First-principles data

[GGA-PBEsol] NaGaSi₂O₆ clinopyroxene: hole effective mass (harmonic mean over directions) = 2.961 m_e
[GGA-PBEsol] orthorhombic NaTaO3 (space group Pnma), (001) surface, 8.2 Å film: conduction band minimum below the vacuum level = 3.9 eV
[GGA-PBE] potassium lanthanum titanium oxide KLaTi₂O₆ (space group I4̄2m), (100) slab, 10.9 Å thin film: conduction band minimum below the vacuum level = 3.7 eV
[PBE+D3(BJ)] CuC2N2S2 (space group P-1): density of states N(E) averaged over approximately E_F ± 0.4 eV = 0.276 states/eV per atom
[PBE+D3(BJ)] WSTe (space group Pm): mean layer spacing = 6.568 angstrom
[GGA-PBEsol] sodium aluminum silicide NaAlSi, film with its surfaces parallel to the (100) planes, approximately 8 Å thick: ionization potential (IP) = 3.3 eV
[MACE-MPA-0 (machine-learned potential)] zirconium titanium silicide ZrTiSi₄ (space group Amm2), neutral v_Si center (site 1 of 4), 30-atom simulation cell, with respect to the elemental phases: defect formation energy = 1.0 eV
[LDA] (100) intermetallic RhAuPb₄ surface (space group I422), 14.2 Å thin film: E_vac − E_F = 3.9 eV
[PET-OMAD-S (machine-learned potential)] (111) L12 PtCu₃ surface, 6.5 Å thin film: specific surface energy = 1.7 J/m²
[PW91] cobalt nickel boride CoNiB₂ (space group C2/m): density of states N(E) averaged over approximately E_F ± 0.2 eV = 0.479 states/eV per atom
[PBE+D3(BJ)] TaMoS₃Te (space group P3m1), neutral Te_Mo center, periodic cell with 24 atoms: density of states N(E) averaged over approximately E_F ± 0.4 eV = 0.472 states/eV per atom
[PBE+D3] Zn2GeSiN4 (space group Pc): mean atomic volume = 11 Å³/atom